Calculated properties

Calculations on Al0.75Sc0.25N in the flat-layer P6_3/mmc-type hexagonal structure (planarity imposed), with Mg on 2.08% and Si on 2.08% of cation sites (stress-free, one quasi-random Al34Sc12SiMgN48 cell) with r2SCAN+rVV10 yield an effective coordination number of Si of 4.4, a mean bond length of Si of 1.847 Å, an effective coordination number of N of 4.6 and a mean bond length of N of 1.994 Å.

Calculations on an ordered monolayer of the alkyne C10H18 (R-C≡CH → RCC* + ½ H2, R = octyl) on unmodified RuAl (110) surface with BEEF-vdW on rev-vdW-DF2 geometries (remark: not checked against measurements; r2SCAN+rVV10's magnetism here may be an artefact; a small difference, which magnifies errors) yield a reaction energy per added molecule (on going from 3.19 to 3.99 per nm², negative if favourable) of -3.3 eV and a reaction energy per added molecule (on going from 3.99 to 5.32 per nm², negative if favourable) of -1.9 eV.

With harmonic transition-state theory on optB88-vdW//rev-vdW-DF2, we obtain for H2* → 2 H* over hfac-covered Ir(211) at an hfac density of 2.2 nm⁻² (1.82 nm² cell, hfac: hexafluoroacetylacetonate) (remark: the same calculation in rev-vdW-DF2 missed its lab check on clean surfaces' barriers; any barrier to entering the layer is left out; the saddle is mainly another motion than the bond's breaking) a log10 of the reaction probability per collision from the gas (300 °C, if the layer doesn't block it) of -0.1.

With ωB97M-V/SMD//B3LYP-D4, we obtain for the second transition state in the aqueous cleavage of the B-O bond of B(OH)F-OSi(OH)3 (a cluster model of borosilicate glass) by water (helped by NH3) (3 further explicit waters, etchant at 1 mol/L, associative path; at this point: H transfer) a B-O Wiberg bond order (bond to the leaving group) of 0.81, an intrinsic atomic orbital charge on the central B of 0.96 e and an intrinsic atomic orbital charge on the leaving O of -0.92 e.

With transition-state theory with Eckart tunneling on ωB97M-V//ωB97X-D3(BJ), we obtain for the gas-phase oxidative addition Ir(hfac)(CO)2 + CH3OH → IrH(CH3O)(hfac)(CO)2, hfac = 1,1,1,5,5,5-hexafluoropentane-2,4-dionate (hfac: hexafluoroacetylacetonate) (remark: this method missed its lab check on rates; may be far slower at low pressure) a log10 of the rate constant in cm³ molecule⁻¹ s⁻¹ (100 °C, high-pressure limit) of -35.6, a log10 of the rate constant in cm³ molecule⁻¹ s⁻¹ (200 °C, high-pressure limit) of -31.2, a log10 of the rate constant in cm³ molecule⁻¹ s⁻¹ (300 °C, high-pressure limit) of -28.3 and a log10 of the rate constant in cm³ molecule⁻¹ s⁻¹ (400 °C, high-pressure limit) of -26.2.

Calculations on Ge on Si's site with added H near the interface of nitrided SiO2 on the polar faces of 4H-SiC (3.2 Å into the 4H-SiC from interface 1, the Si face, (0001), of 4H-SiC against nitrided SiO2) with DFT-HSE06 (remark: one site in one model; this method missed its lab check) yield a transition level above valence band of 4H-SiC (+1/-1) of 2.03 eV.

Calculations on the gas-phase dissociative ionization e⁻ + CrCp(OH) → CrCp + OH⁺ + 2 e⁻ with CCSD(T)//ωB97X-D3(BJ) (remark: not checked against measurements) yield a thermochemical threshold energy at 0 K of 17.63 eV.

With B2GP-PLYP-D3(BJ)//ωB97X-D3(BJ), we obtain for the gas-phase dissociation SbMe2Ph → SbMePh + CH3 (remark: not checked against measurements) a bond dissociation energy at 0 K of 2.44 eV.

With PBEsol on r2SCAN geometries, we obtain for an interstitial cadmium atom (Cd_i) in dinickel silicide (space group Pnma) (remark: not checked against measurements; the whole cell distorts, so it may depend on the cell's size; it pushes an atom of Ni off its site) a solution energy (against bulk Cd) of 5.34 eV.

With detailed balance with unit sticking on RPBE//rev-vdW-DF2, we obtain for HCHO adsorbed on the nitrogen-terminated (10-11) face of epsilon-phase TaN (remark: the same calculation in rev-vdW-DF2 missed its lab check on binding energies) a log10 of the desorption rate constant in s⁻¹ (200 °C) of -7.3, a log10 of the desorption rate constant in s⁻¹ (300 °C) of -3.0 and a log10 of the desorption rate constant in s⁻¹ (400 °C) of 0.0.

With rev-vdW-DF2, we obtain for the reaction Mo((CH3)3CN)2(N(CH3)2)* → Mo((CH3)3CN)2* + N(CH3)2* on Si-terminated Mo5Si3(110) (remark: this method missed its lab check) an activation barrier from the adsorbed reactant of 0.16 eV.

With HSE06 on r2SCAN geometries, we obtain for a Ga atom (neighbours O at 1.84, 1.88 and 1.88 Å; H at 1.54 Å; nearest metal Ga at 2.96 Å; 1.54 Å from the defect) at an O vacancy holding one H (charge -1; as H on metal; the missing O was bonded to 1 In and 2 Ga; nearest metals Ga at 1.7 Å, In at 1.8 Å, Ga at 2.1 Å, Ga at 3.0 Å and Ga at 3.5 Å) in amorphous In-Ga-Zn oxide (In:Ga:Zn = 2:3:1) (remark: such values missed their lab check; a learned potential made the glass; the structure isn't a minimum in HSE06; metals trap two of the electrons, and in HSE06 such forms are almost never as stable as charge +1; includes a lasting rearrangement of the glass) a quadrupole coupling C_Q of ⁷¹Ga of 25.0 MHz and a field-gradient asymmetry η of 0.70.